Simulation summary

alpha-germanium monotelluride (R3m, No. 160) (uniaxial strain ε = +3% along [11-20]) was studied in TPSSh, where its calculated minimum direct band gap equals 1.122 eV.
SrPdCl6 (R-3, No. 148) was studied in GW (G0W0 from HSE06), where its calculated minimum direct band gap equals 3.890 eV.
Within DFT-LDA, chalcopyrite ZnGeSb2 (I-42d, No. 122) (under biaxial strain of +1.5% in the (001) plane) is found to have an average volume per atom of 27.7 Å³ per atom.
TaAu (P4/mmm, No. 123) was studied in HSE06 hybrid DFT, where its density of states N(E) averaged over approximately E_F ± 0.2 eV equals 0.519 states/eV per atom and its mean carrier speed at the Fermi energy equals 7.839 10⁵ m/s.
Within PBEsol+DMFT, Ti4InSiN2 (P-6m2, No. 187) is found to have a largest long-lived d-shell local moment in the paramagnetic state of 0.106 Bohr magnetons, a largest instantaneous d-shell magnetic moment of 1.561 Bohr magnetons and a quasiparticle mass enhancement factor m*/m_b of 1.181.
CaPdAgGa (R3m, No. 160) (in the unit cell of CaPdCuGa) was studied in DFT (PBEsol), where its electron-phonon resistivity at 300 K equals 26.8 micro-ohm cm.
Within r2SCAN meta-GGA, Rb4Na2AsP (P-6m2) (remark: without LO-TO splitting) is found to have a top zone-centre optical mode of 164 cm-1.
Ge3Ga3Sb3Se2S (P31m, No. 157) was studied in rVV10, where its G_Hill equals 18.36 GPa, its E_VRH equals 46.36 GPa, its highest zone-center phonon frequency of the computed cell equals 266.0 cm-1, its enthalpy of mixing ΔH_mix from the P3m1 end members GeGaSbSe and GeGaSbS equals -1.299 meV/atom and its VRH Poisson's ratio equals 0.263.
Ti3ZnAl2 (Cmmm, No. 65) was studied in r2SCAN+SOC, where its heat of formation equals -0.38 eV atom⁻¹.
Li2MgGeSe3S (P1, No. 1) was studied in DFT (PBEsol), where its static relative permittivity equals 7.8.
BaPtCd3 (I4mm) was studied in BLYP, where its average volume per atom equals 27.6 Å³ per atom.
SrYIn4 (I-4m2) was studied in SevenNet-0 (machine-learned potential), where its lowest Γ-point phonon frequency excluding acoustic modes (imaginary reported as negative) equals -38.47 cm-1.
Li2Cu2TiS4 (I-42m, No. 121) was studied in v2-sregTM, where its direction-averaged hole mass m_h (harmonic mean) equals 0.943 m₀.
CsRb3AuBr3 (Amm2, No. 38) was studied in DFT (PBEsol), where its K_0 equals 13 GPa.
Sc2NbVO7 (Cm, No. 8) was studied in HLE17, where its largest local magnetic moment (spin contribution) equals 1.847 Bohr magnetons.
Within DFT (PBEsol), MgSnZn2O4 (Pmm2, No. 25) is found to have a heat of formation of -1.57 eV atom⁻¹.